Calculated properties

r2SCAN+rVV10 run on tetragonal RbCaAs in #129 finished: K0 = 24 GPa
r2SCAN meta-GGA run on tetragonal Ag2AuIn in #119 finished: K0 = 103 GPa
r2SCAN meta-GGA run on BaIn2Al2 in I4/mmm finished: K0 = 48 GPa
r2SCAN meta-GGA run on monoclinic Mg3IrIn in #11 finished: K0 = 75 GPa
r2SCAN meta-GGA run on orthorhombic YRhGe in #62 finished: K0 = 127 GPa
r2SCAN meta-GGA run on Pt6CuIn in P4/mmm finished: K0 = 230 GPa
r2SCAN meta-GGA run on monoclinic Cu2ScSe3 in #12 finished: K0 = 47 GPa
r2SCAN meta-GGA run on Mn4GaAlC2 in P-6m2 finished: K0 = 166 GPa
r2SCAN meta-GGA run on orthorhombic copper zinc germanium sulfide finished: K0 = 82 GPa
r2SCAN meta-GGA run on rhombohedral Sc3MgNi8 in #160 finished: K0 = 153 GPa
r2SCAN meta-GGA run on Pd4ZnAl3 in R-3m finished: K0 = 167 GPa
r2SCAN+rVV10 run on Ba3GeO in Pnma finished: K0 = 42 GPa
r2SCAN meta-GGA run on orthorhombic Ca3Ga2Si2 in #71 finished: K0 = 55 GPa
r2SCAN meta-GGA run on Cu6RhF12 in R-3 finished: K0 = 80 GPa
r2SCAN meta-GGA run on orthorhombic ZrRhZn2 in #59 finished: K0 = 141 GPa
r2SCAN+rVV10 run on monoclinic MgPSeS2 in #12 finished: K0 = 28 GPa
r2SCAN meta-GGA run on monoclinic LaSiP3 in #14 finished: K0 = 63 GPa
r2SCAN+rVV10 run on In2Te3 in C2/m finished: K0 = 20 GPa
r2SCAN+rVV10 run on monoclinic Y4GeBiSe2 in #10 finished: K0 = 72 GPa
r2SCAN+rVV10 run on cubic Bi2MgSe4 in #227 finished: K0 = 54 GPa
r2SCAN meta-GGA run on monoclinic CaLa2Co4Ga2 in #12 finished: K0 = 74 GPa
r2SCAN meta-GGA run on hexagonal Hf3RhIrCuAl3 in #174 finished: K0 = 164 GPa
r2SCAN meta-GGA run on Cu3Mo2O9 in P-1 finished: K0 = 48 GPa
r2SCAN+rVV10 run on hexagonal Sr4Rh2CuZn in #187 finished: K0 = 29 GPa
r2SCAN meta-GGA run on V2FeRuSb2 in Pm finished: K0 = 117 GPa
r2SCAN meta-GGA run on monoclinic Sc5Te in #8 finished: K0 = 59 GPa
r2SCAN meta-GGA run on tetragonal Nb2Ga5 in #127 finished: K0 = 121 GPa
r2SCAN+U run on monoclinic MnCrGeF6 in #9 finished: K0 = 15 GPa
r2SCAN meta-GGA run on cubic HoTl in #221 finished: K0 = 63 GPa
r2SCAN+rVV10 run on orthorhombic C6H4Ag2N8 in #33 finished: K0 = 29 GPa
r2SCAN meta-GGA run on Heusler CeAu2In finished: K0 = 85 GPa
r2SCAN+U+rVV10 run on hexagonal RbVCl3 in #194 finished: K0 = 23 GPa